DFT results

r2SCAN+rVV10 with HSE06 band edges predicts that hexagonal V<sub>2</sub>AlC(0001)/tetragonal BiOF(001) (remark: this method failed a lab check: a barrier's change between two metals on one substrate) has an electron injection barrier of 0.60 eV.

r2SCAN + spin-orbit coupling predicts that trigonal TeSe<sub>2</sub> in #164 (remark: The undoped crystal's own electrons and holes change the coefficient by 10 μV/K or more up to 10¹⁹ per cm³ at 300 K, up to 10²⁰ at 600 K and up to 10²⁰ at 900 K, and the second set's often at heavier doping and lower temperature too. Those values hang on the gap, and on giving electrons and holes the same relaxation time. r2SCAN usually makes a gap too narrow. HSE06 gives these bands a gap of 0.15 eV) has a Seebeck coefficient along a at zero doping and T = 300 K of -3 μV/K and a Seebeck coefficient along a at zero doping and T = 900 K of 5 μV/K.

r2SCAN+rVV10 gives the 197Au Mössbauer effect in orthorhombic AuGaBi<sub>3</sub> in #46 an Au quadrupole splitting of 1.82 mm/s, a principal component of the electric field gradient at the gold site of 16.7 ×10²¹ V/m² and a (V<sub>xx</sub> − V<sub>yy</sub>)/V<sub>zz</sub> at the Au site of 0.37.

r2SCAN + spin-orbit coupling gives monoclinic MnVO<sub>4</sub> in #7 a local orbital moment on Mn with [−0.90 0 1] as the spin quantisation axis of -0.016 Bohr magnetons, a local orbital moment on V with [−0.90 0 1] as the spin quantisation axis of -0.004 Bohr magnetons and an orbital magnetic moment of manganese with spins along the b axis of -0.011 Bohr magnetons.